[DD-PBE0 on HSE06 geometries] Ge, substitutional Y impurity, q = 0, S = 1/2, nearly C_3v, lattice parameters fixed at experimental values (remark: this charge is never the stable one; probably depends on the cell's size; sensitive to the k-mesh): spin population summed over all Ge atoms = 0.99 electrons, spin population summed over all Y atoms = 0.01 electrons
[r²SCAN on HSE06 geometries] α-quartz GeO2 (P3121), Hf on Ge's site next to interstitial H, charge 0, spin 1/2, about C1 symmetry (remark: this charge is never the stable one): spin population summed over all Ge atoms = 0.44 electrons, spin population summed over all H atoms = 0.02 electrons, spin population summed over all Hf atoms = 0.05 electrons, spin population summed over all O atoms = 0.49 electrons
[HSE06] monoclinic ZrO2 (P21/c), Nb replacing Zr adjacent to Ge replacing Zr, q = -2, S = 1/2, approximately C1 symmetry: spin population summed over all Ge atoms = 0.00 electrons, spin population summed over all Nb atoms = 0.76 electrons, spin population summed over all O atoms = 0.19 electrons, spin population summed over all Zr atoms = 0.05 electrons
[r²SCAN on HSE06 geometries] low quartz (SiO2), Zr replacing Si adjacent to Ge replacing Si, q = -1, S = 1/2, approximately C1 symmetry (remark: a lower, rearranged state exists): spin population summed over all Ge atoms = 0.53 electrons, spin population summed over all O atoms = 0.45 electrons, spin population summed over all Si atoms = 0.02 electrons, spin population summed over all Zr atoms = 0.00 electrons
[PBEsol on HSE06 geometries] zinc-blende Si0.5Ge0.5, Hg replacing Si, quasi-T_d defect in the ordered alloy, charge q = +1, spin state S = 3/2 (remark: the ground state is unsure; probably depends on the cell's size; sensitive to the k-mesh): spin population summed over all Ge atoms = 1.68 electrons, spin population summed over all Hg atoms = 0.24 electrons, spin population summed over all Si atoms = 1.08 electrons